DFT results

Rb2PbPuTe4 (P2/m, monoclinic) by r2SCAN+rVV10 -> electrons per atom (filled shells, Rb 4p) 6.0, band centre from the valence band top (filled shells, Rb 4p) -11.12 eV, electrons per atom (filled shells, Pb 6s) 1.9, band centre from the valence band top (filled shells, Pb 6s) -6.99 eV, electrons per atom (filled shells, Pb 6p) 1.8, electrons per atom (filled shells, Pu 6d) 2.3
Ni3As2Se2 (C2/m, monoclinic) by DFT-r2SCAN -> electrons per atom (filled shells, Ni 3d) 8.8, band centre from the Fermi level (filled shells, Ni 3d) -2.48 eV, electrons per atom (filled shells, As 4s) 1.8, band centre from the Fermi level (filled shells, As 4s) -11.41 eV, electrons per atom (filled shells, As 4p) 3.5, band centre from the Fermi level (filled shells, As 4p) -4.00 eV
Tl2LaAcS4 (P2/m, monoclinic) by r2SCAN+rVV10 -> electrons per atom (filled shells, Tl 6s) 1.9, band centre from the valence band top (filled shells, Tl 6s) -4.16 eV, electrons per atom (filled shells, Tl 6p) 0.9, electrons per atom (filled shells, La 5d) 1.7, electrons per atom (filled shells, La 4f) 0.2, band centre from the valence band top (filled shells, La 4f) -1.52 eV
ScIrGe (P-62m, hexagonal) by DFT-r2SCAN -> electrons per atom (filled shells, Sc 3d) 1.9, band centre from the Fermi level (filled shells, Sc 3d) -2.43 eV, electrons per atom (filled shells, Ir 5d) 8.1, band centre from the Fermi level (filled shells, Ir 5d) -3.12 eV, electrons per atom (filled shells, Ge 4s) 1.4, band centre from the Fermi level (filled shells, Ge 4s) -9.64 eV